DFT results

Crystal; System; Method; Remark; Indium character of the conduction band edge [%]; CB edge exchange splitting (minority spin minus majority spin) [eV]
cubic SiC (3C, F-43m) doped with 4.5×10²⁰ cm⁻³ In (0.926% of the C sites); neutral dopants in a periodic supercell, undoped r2SCAN lattice parameters, without SOC; r²SCAN; not checked against measurements; 1.8; 0.006